First-principles data

At the r2SCAN+rVV10 level, (NH4)2SiF6 (P63mc) shows a nearest neighbours (N–H) of 1.02 Å and a nearest neighbours (Si–F) of 1.70 Å.
At the r2SCAN+rVV10 level, Li3PmSm2Te6 (C2/m) shows a mean electron mass of 0.38 m_e.
At the r2SCAN+rVV10 level, ordered Cs0.5Rb1.5CuP (No. 6) shows a hole mass (at 16° from a) of 1.6 m_e, a hole mass (along b) of 1.8 m_e and a hole mass (at 16° from the normal to the ab plane) of 4.0 m_e.
According to r2SCAN+rVV10, C8H8I2NO2Rh (No. 2) has a mean Bader basin volume (N) of 10.4 Å³, a mean Bader basin volume (H) of 6.2 Å³, a mean Bader basin volume (Rh) of 20.5 Å³, a mean Bader basin volume (C) of 10.6 Å³, a mean Bader basin volume (O) of 21.1 Å³ and a mean Bader basin volume (I) of 49.3 Å³.